Formula & Case & Theory & Remark & Result \\
\hline
amorphous Ga-Zn oxide (Ga:Zn = 5:1) & 14 O atoms (those within 4 Å of the defect) at an O vacancy holding one H (charge -1; as H on metal; the missing O was bonded to 3 Ga and 1 Zn; nearest metals Ga at 1.6 Å, Ga at 1.7 Å, Ga at 2.3 Å, Zn at 2.6 Å and Ga at 3.4 Å) & DFT (r2SCAN) & not checked against measurements; a learned potential made the glass; metals trap two of the electrons; without the cell's charged background, about 0.2 eV higher per unit of positive charge & average initial-state O 1s BE shift vs. the same atoms in the defect-free cell -0.13 eV \\
amorphous Ga-Zn-O with Ga:Zn = 1:5 & 9 O atoms (those within 4 Å of the defect) at an O vacancy (charge 0; the missing O was bonded to 1 Ga and 2 Zn; nearest metals Ga at 1.5 Å, Zn at 1.5 Å, Zn at 2.2 Å, Zn at 3.2 Å and Zn at 3.6 Å) & DFT (r2SCAN) & not checked against measurements; a learned potential made the glass & average initial-state O 1s BE shift vs. the same atoms in the defect-free cell 0.04 eV \\
amorphous Ga2O3 & 19 O atoms (those within 4 Å of the defect) at an O vacancy with one H 2.5 Å away (charge -1; as H on metal; the missing O was bonded to 3 Ga; the metals nearest to the vacant site are Ga at 1.1 Å, Ga at 1.6 Å, Ga at 2.5 Å, Ga at 3.1 Å and Ga at 3.4 Å) & DFT (r2SCAN) & not checked against measurements; a learned potential made the glass; metals trap two of the electrons; without the cell's charged background, about 0.2 eV higher per unit of positive charge & average initial-state O 1s BE shift vs. the same atoms in the defect-free cell -0.05 eV \\
amorphous Ga-Zn oxide (Ga:Zn = 1:1) & 12 O atoms (those within 4 Å of the defect) at an O vacancy holding one H (charge +1; as H on metal; the missing O was bonded to 2 Ga and 1 Zn; nearest metals Ga at 1.8 Å, Ga at 2.7 Å, Zn at 3.0 Å, Zn at 3.5 Å and Ga at 3.6 Å) & DFT (r2SCAN) & not checked against measurements; a learned potential made the glass; without the cell's charged background, about 0.2 eV higher per unit of positive charge & average initial-state O 1s BE shift vs. the same atoms in the defect-free cell 0.19 eV \\
amorphous In-Zn-O with In:Zn = 1:2 & 11 non-hydroxyl O atoms (those within 4 Å of the defect) at interstitial H (charge +1; as a hydroxyl; nearest metals Zn at 2.5 Å, In at 2.6 Å, Zn at 2.6 Å, Zn at 2.6 Å and In at 3.0 Å) & DFT (r2SCAN) & not checked against measurements; a learned potential made the glass; includes a lasting rearrangement of the glass; without the cell's charged background, about 0.2 eV higher per unit of positive charge & average initial-state O 1s BE shift vs. the same atoms in the defect-free cell -0.01 eV \\
a-In–Ga–Zn–O with cation ratio In:Ga:Zn = 5:1:6 & 12 O atoms (those within 4 Å of the defect) at an O vacancy (charge 0; the missing O was bonded to 3 In and 1 Zn; nearest metals Zn at 1.6 Å, In at 2.1 Å, In at 2.3 Å, In at 2.8 Å and In at 2.9 Å) & DFT (r2SCAN) & not checked against measurements; a learned potential made the glass & average initial-state O 1s BE shift vs. the same atoms in the defect-free cell 0.03 eV \\
a-In–Ga–Zn–O with cation ratio In:Ga:Zn = 1:2:1 & 10 O atoms (those within 4 Å of the defect) at an O vacancy holding one H (charge -1; as H on metal; the missing O was bonded to 1 In and 2 Ga; nearest metals Ga at 1.9 Å, In at 2.0 Å, Ga at 2.5 Å, Zn at 2.7 Å and In at 3.1 Å) & DFT (r2SCAN) & not checked against measurements; a learned potential made the glass; metals trap two of the electrons, and in HSE06 such forms are almost never as stable as charge +1; includes a lasting rearrangement of the glass; without the cell's charged background, about 0.2 eV higher per unit of positive charge & average initial-state O 1s BE shift vs. the same atoms in the defect-free cell -0.01 eV \\
a-In–Ga–Zn–O with cation ratio In:Ga:Zn = 5:1:3 & 13 O atoms (those within 4 Å of the defect) at an O vacancy (charge 0; the missing O was bonded to 4 In; nearest metals In at 1.8 Å, In at 1.9 Å, In at 1.9 Å, In at 3.6 Å and In at 3.7 Å) & DFT (r2SCAN) & not checked against measurements; a learned potential made the glass & average initial-state O 1s BE shift vs. the same atoms in the defect-free cell -0.01 eV \\
a-In–Ga–Zn–O with cation ratio In:Ga:Zn = 1:4:1 & 102 O atoms, melt-quench model no. 5, without defects & DFT (r2SCAN) & not checked against measurements; a learned potential made the glass & mean initial-state O 1s core-level shift (CLS) of the 24 sites with 1 In and 2 Ga nearest neighbours, relative to the mean binding energy of all O sites 0.02 eV; mean initial-state ΔE$_B$(O 1s) of the 7 atoms bonded to 1 In, 2 Ga and 1 Zn (vs. mean of all O) 0.28 eV; mean initial-state O 1s core-level shift (CLS) of the 5 sites with 1 In and 3 Ga nearest neighbours, relative to the mean binding energy of all O sites -0.10 eV; mean initial-state ΔE$_B$(O 1s) of the 11 atoms bonded to 1 In, 1 Ga and 1 Zn (vs. mean of all O) -0.37 eV \\
amorphous In-Ga-Zn oxide (In:Ga:Zn = 2:3:1) & 15 non-hydroxyl O atoms (those within 4 Å of the defect) at interstitial H (charge +1; as a hydroxyl; nearest metals Ga at 2.4 Å, In at 2.5 Å, Ga at 2.5 Å, Ga at 2.8 Å and Ga at 3.0 Å) & DFT (r2SCAN) & not checked against measurements; a learned potential made the glass; includes a lasting rearrangement of the glass; without the cell's charged background, about 0.2 eV higher per unit of positive charge & average initial-state O 1s BE shift vs. the same atoms in the defect-free cell 0.10 eV \\
HfO$_2$/SiO$_2$ on strained Si$_{0.5}$Ge$_{0.5}$(001) with the in-plane lattice constant of Si & model's 42 O atoms bonded to three Hf in the amorphous HfO2 in a stack & PBEsol on HSE06 geometries & atoms' shifts narrowly missed their lab check; one small model of the interface; the alloy is an ordered stand-in; includes this model's interface dipole & average oxygen 1s binding-energy shift without final-state effects, measured from the mean line position inside the amorphous SiO$_2$ on the channel's upper surface -0.10 eV; minimum initial-state O 1s core-level shift relative to the mean binding energy inside the amorphous SiO$_2$ on the top surface of the channel -0.53 eV; max ΔBE_initial(O 1s) vs. the interior average of a-SiO$_2$ on the upper channel surface 0.44 eV \\
a-In–Ga–Zn–O with cation ratio In:Ga:Zn = 2:1:3 & 13 non-hydroxyl O atoms (those within 4 Å of the defect) at interstitial H (charge -1; as a hydroxyl; nearest metals Zn at 2.4 Å, Zn at 2.5 Å, Ga at 2.5 Å, In at 2.8 Å and Ga at 3.0 Å) & DFT (r2SCAN) & not checked against measurements; a learned potential made the glass; metals trap two of the electrons, and in HSE06 such forms are almost never as stable as charge +1; includes a lasting rearrangement of the glass; without the cell's charged background, about 0.2 eV higher per unit of positive charge & average initial-state O 1s BE shift vs. the same atoms in the defect-free cell -0.18 eV \\
a-InGaZnO$_4$ & 14 O atoms (those within 4 Å of the defect) at an O vacancy holding one H (charge -1; as H on metal; the missing O was bonded to 2 Ga and 1 Zn; nearest metals Ga at 1.4 Å, Zn at 1.9 Å, Ga at 2.3 Å, Ga at 3.0 Å and Zn at 3.4 Å) & DFT (r2SCAN) & not checked against measurements; a learned potential made the glass; it may ionize in a larger cell; metals trap two of the electrons, and in HSE06 such forms are almost never as stable as charge +1; without the cell's charged background, about 0.2 eV higher per unit of positive charge & average initial-state O 1s BE shift vs. the same atoms in the defect-free cell -0.20 eV \\
amorphous In-Ga oxide (In:Ga = 3:1) & 13 O atoms (those within 4 Å of the defect) at an O vacancy holding one H (charge +1; as H on metal; the missing O was bonded to 4 In; nearest metals In at 2.2 Å, In at 2.3 Å, In at 2.3 Å, In at 2.4 Å and In at 3.6 Å) & DFT (r2SCAN) & not checked against measurements; a learned potential made the glass; without the cell's charged background, about 0.2 eV higher per unit of positive charge & average initial-state O 1s BE shift vs. the same atoms in the defect-free cell 0.02 eV \\
amorphous In-Ga-O with In:Ga = 1:1 & 10 O atoms (those within 4 Å of the defect) at interstitial H (charge -1; as H on metal; nearest metals Ga at 1.8 Å, In at 2.1 Å, In at 2.3 Å, In at 3.0 Å and Ga at 3.3 Å) & DFT (r2SCAN) & not checked against measurements; a learned potential made the glass; usually not the lowest form at this charge; without the cell's charged background, about 0.2 eV higher per unit of positive charge & average initial-state O 1s BE shift vs. the same atoms in the defect-free cell -0.17 eV \\
a-In–Ga–Zn–O with cation ratio In:Ga:Zn = 10:1:1 & 11 O atoms (those within 4 Å of the defect) at interstitial H (charge -1; as H on metal; nearest metals In at 1.8 Å, Zn at 2.2 Å, In at 2.8 Å, In at 3.2 Å and In at 3.2 Å) & DFT (r2SCAN) & not checked against measurements; a learned potential made the glass; usually not the lowest form at this charge; includes a lasting rearrangement of the glass; without the cell's charged background, about 0.2 eV higher per unit of positive charge & average initial-state O 1s BE shift vs. the same atoms in the defect-free cell -0.18 eV \\